Simulation summary

Within BEEF-vdW on rev-vdW-DF2 geometries, an ordered monolayer of the silanetriol C6H3F5O3Si (O-H* + R-Si(OH)3 → O-Si(OH)2R* + H2O, R = pentafluorophenyl) on β-Si3N4(0001) with 6.0 OH and 6.0 NH per nm² (remark: not checked against measurements; the silanes aren't cross-linked; the uncoated surface has a lower, rebuilt form; a small difference, which magnifies errors) is found to have a reaction energy per added molecule (on going from 2.00 to 4.00 per nm², negative if favourable) of 0.3 eV. Within HSE06 hybrid DFT, a Pt-on-Al substitution (Pt_Al) in In3AlAs4 (P-43m, no. 215) (chemically ordered alloy, elemental reservoirs (Δμi = 0 for all species)) (remark: a hybrid suits this metal reservoir poorly; not checked against measurements) is found to have a formation energy with Fermi level at valence band top (charge +2) of 1.95 eV and a formation energy with Fermi level at valence band top (charge -1) of 3.15 eV. Within HSE06 hybrid DFT, a Tc-on-Al substitution (Tc_Al) in aluminum nitride (charge +1, spin 1/2, about Cs symmetry, nucleus: Al with 4 N at 1.87 to 1.92 Å, 2.97 Å from the atom with the most spin, mean of 2 alike) (remark: the isotropic part lacks core polarization) is found to have a principal ²⁷Al hyperfine value (smallest in size) of 5.54 MHz, a principal ²⁷Al hyperfine value (middle in size) of 6.00 MHz and a principal ²⁷Al hyperfine value (largest in size) of 8.42 MHz. the reaction Mo((CH3)3CN)2Cl2* → Mo((CH3)3CN)2Cl* + Cl* on Mo(110) precovered with 2.3 (CH3)3CN per nm² (1.75 nm² cell) was studied in harmonic transition-state theory on rev-vdW-DF2 (remark: this method missed its lab check on clean surfaces' barriers; it may split as it lands; the saddle has no imaginary mode on a rigid slab; may be too fast, as any rise to the separated fragments isn't counted), where its log10 of the forward rate constant in s⁻¹ (200 °C) equals 11.1, its log10 of the forward rate constant in s⁻¹ (300 °C) equals 11.4 and its log10 of the forward rate constant in s⁻¹ (400 °C) equals 11.6. A C atom (in C6H15HfO3; bonded to 3 H and C; one of 3 alike) of the adsorbed product of the step O-H* + Hf(OEt)4 → O-Hf(OEt)3* + EtOH on low-cristobalite SiO2 (101) facet terminated by single silanols at 4.9/nm² (adsorbed at an areal density of 0.61/nm²) was studied in r2SCAN ΔSCF on r2SCAN+rVV10 geometries (remark: not checked against measurements; the product may have lower forms), where its initial-state part of the C 1s shift (relative to C bonded to 3 H and C in gaseous Hf(OEt)4) equals 0.29 eV. Within HSE06 (partly with r2SCAN force constants) + T-matrix and Boltzmann transport, a Ga-on-C substitution (Ga_C) in 3C-silicon carbide (F-43m, no. 216) (defect charge +1, spin moment 2 μB, concentration 1·10²⁰ cm⁻³, neglecting scattering by free electrons and holes) (remark: the same calculation in r2SCAN missed its lab check on dopants that give free carriers; leaves out scattering by the defect's spin or reorientation; rough, as its electronic state depends on the k-points) is found to have a mean phonon-defect scattering rate from the mass change alone (2 THz) of 0.32 ns⁻¹, a mean phonon-defect scattering rate from the mass change alone (3 THz) of 2.1 ns⁻¹, a mean phonon-defect scattering rate from the mass change alone (4 THz) of 9.7 ns⁻¹, a mean phonon-defect scattering rate from the mass change alone (6 THz) of 160 ns⁻¹, a mean phonon-defect scattering rate from the mass change alone (8 THz) of 120 ns⁻¹ and a mean phonon-defect scattering rate from the mass change alone (12 THz) of 55 ns⁻¹. Within ωB97M-V/SMD//B3LYP-D4, the initial intermediate of aqueous cleavage of the Zr-O bond in Zr(OH)3-OZr(OH)3, a cluster model for ZrO2, by HF together with H3O⁺ (3 further explicit waters, etchant at 1 mol/L, its parts already together, a path on which the metal first binds the new group; at this point: with the bond whole and a new group other than water on the metal) is found to have a Zr-O Wiberg bond order (bond to the leaving group) of 0.90, an intrinsic atomic orbital charge on the central Zr of 1.76 e, an intrinsic atomic orbital charge on the leaving O of -0.79 e and a Zr-F Wiberg bond order (new bond) of 0.65. Within DFT-LDA, polar orthorhombic (Pca21) HfO2 with Mg on 3.12% of the cation sites and Mo on 3.12% of the cation sites (stress-free, one quasi-random Hf30MgMoO64 cell, uniform polarization reversal with the polar and spacer layers swapping roles) (remark: not checked against measurements) is found to have an energy of the reversed state relative to the start, with the dopants left in place of -0.7 meV per formula unit and a spontaneous polarization (half the charge switched along c) of 56.5 μC/cm². the surface reaction CHC(CH)O_ads → CHCO_ads + CH_ads at the Al/Ru-terminated (110) surface of RuAl was studied in r2SCAN+rVV10//rev-vdW-DF2 (remark: not checked against measurements; the slab's lower magnetic state isn't used), where its reaction energy (each species adsorbed separately) equals -0.77 eV. An O atom (neighbours Ga at 1.86 Å (which has 5 O), Zn at 1.93 Å (4 O), Zn at 1.95 Å (5 O); 3.22 Å from the defect) at an O vacancy (charge +2; the missing O was bonded to 1 Ga and 3 Zn; nearest metals Ga at 2.5 Å, Zn at 2.6 Å, Zn at 2.7 Å, Zn at 2.8 Å and Ga at 3.6 Å) in amorphous Ga-Zn oxide (Ga:Zn = 1:1) was studied in LAK with a full core hole on r2SCAN geometries (remark: such values missed their lab check; a learned potential made the glass; includes a lasting rearrangement of the glass), where its shift of the onset of the O K-edge absorption (relative to the same atom without the defect) equals -0.97 eV and its shift of the centroid of the O K-edge absorption (relative to the same atom without the defect) equals -0.07 eV. Within r2SCAN+rVV10, a Si interstitial defect (Si_i) in Ge4SeS3 (P-1, no. 2) (ordered alloy) is found to have a Bader charge of the Si atom (defect charge +4) of 2.54 e, a Bader charge of the Si atom (defect charge +2) of 1.90 e and a Bader charge of the Si atom (defect charge -2) of 0.65 e. An O atom (bonded to 3 In and 1 Zn; 2.61 Å from the defect) at an O vacancy with one H 2.5 Å away (charge -1; as H on metal; the missing O was bonded to 2 In and 2 Zn; the metals nearest to the vacant site are In at 1.6 Å, In at 1.9 Å, In at 2.5 Å, Zn at 2.5 Å and Zn at 2.8 Å) in amorphous In-Ga-Zn oxide (In:Ga:Zn = 5:1:6) was studied in r2SCAN meta-GGA (remark: such values missed their lab check; a learned potential made the glass; it may ionize in a larger cell; metals trap two of the electrons, and in HSE06 such forms are almost never as stable as charge +1; includes a lasting rearrangement of the glass), where its quadrupole coupling C_Q of ¹⁷O equals 2.79 MHz and its field-gradient asymmetry η equals 0.41.